r²SCAN+rVV10 predicts that a surface Ru atom (bonded to 9 Ru, and to N of the adsorbate; 1.2 Å below the adsorbate-free surface's top heavy atom) beside reacted N2O (split into N2 (on Ru) and O (on Ru)) on Ru(0001), with a quarter layer of O in hcp hollows (2×2) (coverage 0.99 per nm²) (remark: other products may be lower) has a Ru-Ru bond length (min) of 2.61 Å, a maximum Ru–Ru bond length of 2.73 Å and a Ru–N bond length to the adsorbate of 1.99 Å.